DFT results

rhombohedral Al3Ga2 (10-11) (space group No. 166), film thickness 5.0 Å by DFT-r2SCAN -> workfunction 3.98 eV
Pt2RuSc3, (10-10)-oriented film, around 12 Å thick, {211} surface in the parent cubic setting, substitutional Pd on the outermost Pt sites by rVV10 -> workfunction 3.68 eV
Heusler GaNi2Zr (1 1 0), film thickness 8.5 Å by DFT-HSE06 -> workfunction 3.80 eV
cubic TaRb2Cl6 (1 1 1) (space group No. 225), film thickness 17.2 Å by DFT (LDA) (remark: doubtful) -> workfunction 3.63 eV
triclinic MoTi5 (1 1 0) (space group No. 2), film thickness 10.5 Å by DFT-PBEsol -> workfunction 3.88 eV
monoclinic Al6WNb (0 1 0) (space group No. 12), film thickness 9.7 Å by AM05 -> workfunction 4.12 eV
tetragonal Pd2Nb (1 0 0) (space group No. 139), film thickness 10.0 Å by r²SCAN+D3(BJ) -> workfunction 4.32 eV
TaMoS2Se2 (space group Pmc21), sheet, 2 layers by HSE06+D3(BJ) (remark: doubtful) -> workfunction 5.94 eV
tetragonal Zn3Zr2 (1 0 0) (space group No. 127), film thickness 6.5 Å by r²SCAN+D3(BJ)-ATM -> workfunction 3.25 eV
L10 CoNi (space group P4/mmm), (110) surface, 10.3 Å film by WC -> workfunction 4.62 eV
tetragonal TaTi2Ge (1 1 0) (space group No. 123), film thickness 11.7 Å by DFT-r2SCAN -> workfunction 4.55 eV
CrRu3 (space group Pmmn), (001) surface, 9.2 Å film by r²SCAN+rVV10 -> workfunction 4.74 eV